At the PBEsol level, PbTl2Se2O8 (R-3m) shows a volume of 16 Å³/atom.
At the HSE06 level, SrNiCl6 (R-3, No. 148) shows a density of 2.972 g/cm³, a mean distance to the nearest neighbour of 2.310 Å, a lattice constant a of 6.307 Å, a lattice constant c of 17.46 Å and a mean distance from the Cl site to its first shell of neighbours of 2.213 Å.
According to PET-OMat-S (machine-learned potential), Sc4CAs2 (I4/mmm, No. 139) has a bulk modulus of 90 GPa.
At the LDA level, Nb2NiPt (P2/m, No. 10) ((001) biaxial strain, ε = -0.75%) shows a density of states within about 0.2 eV of the Fermi level of 0.971 states/eV per atom.